First-principles data

r2SCAN meta-GGA gives a (110) slab of Fe₃CoB₂ (Fmm2) (3.6 Å thick) a theoretical band gap of 0.0 eV. PW91 predicts that a (100) slab of Ag₃Sn (Pmmn) (7.2 Å thick) has a work function of 4.3 eV. DFT (PBEsol) predicts that a (110) film of GaP (about 8 Å thick, with N for the outermost P) has a mean distance to the nearest neighbour of 2.051 Å, a height between the outermost atoms of 4.794 Å and a distance from a replaced site to the nearest atom of the rest of the film of 1.910 Å. r2SCAN meta-GGA predicts that a film, in (100) orientation, of CoPd (t_film ≈ 8 Å, surface ∥ parent {110}_cubic, outermost Pd → Ir) has a work function of 4.5 eV. AM05 predicts that P substituting for O in rutile SnO2 (P42/mnm) (1 in 16) has a theoretical gap between filled and empty levels of 0.000 eV. MACE-MPA-0 (machine-learned potential) predicts that Hf2TaNbTi4O16 (Imm2) has a shear modulus (Hill average) of 82.18 GPa, a Young's modulus (Hill average) of 214.1 GPa, a highest zone-centre vibration of the computed cell of 726.6 cm⁻¹, an energy of mixing from HfNbTi2O8 and HfTaTi2O8 in the Cmm2 structure of -0.548 meV/atom, a Poisson's ratio (Hill average) of 0.303 and a longitudinal speed of sound in a polycrystal of 6.737 km/s. PBE0 predicts that a carbon atom occupying a germanium lattice site (C_Ge) in ordered Sn₀.₂₅Si₀.₂₅Ge₀.₅ (P4̄m2) (1 in every 16 substituted) (remark: doubtful: the run may have ended in a false, metastable or unconverged electronic or spin state) has a theoretical gap between filled and empty levels of 0.000 eV. HSE06@PBE gives ordered MgS₀.₅Se₀.₅ (R3m) a theoretical smallest direct gap of 3.545 eV.